DFT results

At the HSE06 at r²SCAN's lattice level, the (C$_\text{O}$–N$_\text{O}$) defect complex in ferroelectric orthorhombic hafnium oxide (charge -1, at a 4-fold site of O, C1 symmetry, local vibrational mode: the only one, mainly a stretch of Hf-C) (remark: its lab check passed, but had no case like this; may lie within the host's longitudinal optical band) shows a mode frequency (harmonic) of 805 cm⁻¹.

According to PBEsol, the band of the antisymmetric Si-C stretch of CH3 bonded to Si (mixed with the rock of CH3 bonded to Si; skeletal bend at Si bonded to two C and two O; one mode per cell) at the reacting site after the step O-H* + SiMe3(OEt) → O-SiMe2(OEt)* + CH4 on OH-terminated α-cristobalite SiO$_{2}$(101) with 4.9 single Si-OH groups per nm² (1.6 nm² supercell) (remark: such values missed their lab check in r2SCAN+rVV10; the product may have lower forms) has a harmonic normal-mode frequency of 794 cm⁻¹.

At the PBEsol level, the band of the bend of SiH bonded to two Si and Sn (the higher in wavenumber of 2 such; one mode per cell) at the reacting site before the step H* + H* → H2(g) (at the two atoms of one dimer (Si-H and Sn-H)) on otherwise clean Si(001)-2×1 (2.4 nm² cell) shows a harmonic normal-mode frequency of 587 cm⁻¹.

According to PBEsol, the band of the C-H stretch of CH3 bonded to Mo and Si (the 2nd highest in wavenumber of 3 such; one mode per cell) at the reacting site after the step SiHMe3 → SiMe3* + H* on bare Mo(110) (1.1 nm² cell) (remark: such values missed their lab check in r2SCAN+rVV10; the product may have lower forms) has a harmonic normal-mode frequency of 2445 cm⁻¹.

According to r2SCAN, B on Ga's site next to Sc on Ga's site in wurtzite GaN (P63mc) (charge +1, Cs symmetry, local vibrational mode: the 8th highest of 8, in a phonon gap) (remark: its lab check passed, but had no case like this) has a mode frequency (harmonic) of 424 cm⁻¹ and a harmonic vibrational frequency with the defect's ¹¹B replaced by ¹⁰B of 428 cm⁻¹.

At the r²SCAN+rVV10 level, the band of the rock of NH2 bonded to Si (the 3rd highest in wavenumber of 3 such; one mode per cell) at the reacting site after the step N-HfCl(NH2)2* + NH3 → N-Hf(NH2)3* + HCl (earlier: HfCl4 binds at N-H and loses Cl as HCl, then NH3 replaces the grafted group's Cl with NH2, releasing HCl (twice)) on β-Si$_{3}$N$_{4}$(0001) with surface densities of 6.0 nm⁻² for NH$_{2}$ and 6.0 nm⁻² for NH (1.5 nm² supercell) (remark: such values missed their lab check in r2SCAN+rVV10; the product may have lower forms; less sure, as it couples to atoms that were held) shows a harmonic normal-mode frequency of 874 cm⁻¹ and a vibrational wavenumber in the harmonic approximation with hydrogen exchanged for deuterium of 706 cm⁻¹.

At the rev-vdW-DF2 level, the band of the bend of IrH bonded to 9 Ir (the higher in wavenumber of 2 such; one mode per cell) at the reacting site before the step Me* + H* → CH4 (earlier: CH4 dissociates at a bond to H) on clean Ir(111) (1.0 nm² supercell) (remark: such values missed their lab check in r2SCAN+rVV10) shows a harmonic normal-mode frequency of 446 cm⁻¹.

According to rev-vdW-DF2, the band of the up-and-down vibration of H bonded to three Ru (the lower in wavenumber of 2 such; one mode per cell) at the reacting site after the step SiH2* → SiH* + H* (earlier: SiH4 dissociates at its bond to H, then the fragment gives H to the face) on clean Ru(0001) (1.0 nm² supercell) (remark: such values missed their lab check in r2SCAN+rVV10; one H had left the Si atom beforehand, which the equation doesn't show; the product may have lower forms) has a harmonic normal-mode frequency of 1130 cm⁻¹.